First-principles data

Q: What does HSE06//r2SCAN+rVV10 give for β-Si3N4(0001) with 6.0 NH2 and 6.0 NH per nm², after replacing 6.0 NH2 per nm² by Br (1.50 nm² cell)?
A: The valence band edge of the top half of the slab, referenced to the vacuum level is -7.03 eV and the E_CBM − E_vac for the slab's top half is -1.26 eV.